DFT results

TlCrVI₆(11-20) surface [P312, trigonal], slab thickness = 10.6 Å by HISS (remark: doubtful: it includes the strain energy of another functional's geometry) → γ_surf 0.21 J/m²
La₆Ru₂Zn(010) surface [C2/m, monoclinic], slab thickness = 5.2 Å by MACE-MPA-0 (machine-learned potential) → γ_surf 0.43 J/m²
Be3N2 [P63/mmc], (10-10) surface, 9.8 Å film by r²SCAN → γ_surf 1.86 J/m²
Zr₂Mo₃Ge₄(010) surface [P2₁/c, monoclinic], slab thickness = 10.2 Å by PET-OMat-S (machine-learned potential) → γ_surf 1.74 J/m²
C14 NbMn₂(10-10) surface, slab thickness = 12.4 Å by HSE (remark: doubtful: it includes the strain energy of another functional's geometry) → γ_surf 3.10 J/m²
Zr₃RhNi₂Ga₃(10-10) surface [P-62m, hexagonal], slab thickness = 6.0 Å by r²SCAN → γ_surf 2.32 J/m²
MgZn3O4 [I4/mmm], (100) surface, 4.3 Å film by HISS (remark: doubtful: it includes the strain energy of another functional's geometry) → γ_surf 0.85 J/m²
Mg₆Si₂N(111) surface [Fm-3m, cubic], slab thickness = 9.8 Å by HSE (remark: doubtful: it includes the strain energy of another functional's geometry) → γ_surf 0.75 J/m²